Calculated properties

Task: estimate the DFT-r2SCAN result for WPt (space group Amm2).
Answer: lowest optical phonon frequency at Γ (imaginary shown as negative) 114.6 1/cm

Q: What does DFT-PBEsol give for Mg1 Sc1 Se2 (space group R-3m)?
A: The incompressibility is 74 GPa.

Task: estimate the SevenNet-0 (machine-learned potential) result for C2 Nb4 Si1 Zn1 (space group P-6m2).
Answer: incompressibility 162 GPa

Q: What does DFT-r2SCAN give for Al3 Ga2 Sb5 (space group R3m) (at 4 GPa)?
A: The calculated Eg (direct) is 1.120 eV.

Q: What does rVV10 give for Zr2TiS3H3Br3 (space group Cm)?
A: The volume per atom is 17.7 A^3/atom.

Task: estimate the BEEF-vdW result for Ga6ScAlO12 (space group R-3).
Answer: volume per atom 10.5 A^3/atom

Task: estimate the DFT-r2SCAN result for Si1 Sn1 (space group Cm) (at 3 GPa).
Answer: volume per atom 25.8 A^3/atom

Task: estimate the DFT-r2SCAN result for Al5 Cu1 Rh4 (space group P4/mmm).
Answer: formation energy -0.99 eV per atom

Q: What does DFT-HSE06 give for Se1 Sn1 Te3 Zn3 (space group P4/mmm)?
A: The DOS within ~0.2 eV of EF is 0.187 states/eV per atom.

Task: estimate the rVV10 result for C1 Cu1 N1 (space group R3m).
Answer: lowest optical phonon frequency at Γ (imaginary shown as negative) 184.4 1/cm

Q: What does DFT (LDA) give for In4S2TeSe3 (space group P1) (remark: doubtful: it includes the strain energy of another functional's geometry)?
A: The ΔE_mix vs. Imm2 In2STe2 and Imm2 In2SSe2 is 4.597 meV per atom.

Task: estimate the PET-OMat-S+D3(BJ) (machine-learned potential) result for Al3 As4 Ga5 P3 Sb1 (space group Pm).
Answer: isotropic shear modulus μ (Hill approximation) 39.64 GPa, Young's modulus E in the Hill approximation 100.0 GPa, highest Gamma-point phonon wavenumber of the calculated cell 444.8 1/cm, ΔE_mix vs. Pm Ga8P3As4Sb and Pm Al8P3As4Sb 5.546 meV per atom, Poisson's ratio (Voigt–Reuss–Hill average) 0.262 and calculated Vickers hardness (empirical relation) 5.985 GPa